Computed values

Measurements on WSi0.6 on GaAs find a Schottky barrier for electrons of 0.7 eV (n-type, polycrystalline silicide contact). W5Si3 on GaAs(110) was studied in r²SCAN with HSE06 band edges (remark: this method failed its lab check), where its n-type SBH equals 0.72 eV and its p-type SBH equals 0.51 eV.